Computed values

Ce-doped polar orthorhombic HfO$_2$ (Pca2₁) with Ce on 6.25% of cation sites ((111) film, ε$_{xx}$ = ε$_{yy}$ = -3%, single SQS cell (Hf$_{30}$Ce$_2$O$_{64}$)) was studied in DFT (LDA) (remark: not checked against measurements), where its ε$_r$^S (static, mean) equals 21.6, its film k value (static, out-of-plane, fixed strain) equals 23.2, its direction-averaged optical permittivity equals 5.36, its static dielectric constant along the long a axis at fixed strain equals 18.9, its static relative permittivity ε$_r$ along the b axis at constant strain equals 22.9 and its ε$_c$ at fixed strain (static, polar axis) equals 22.8.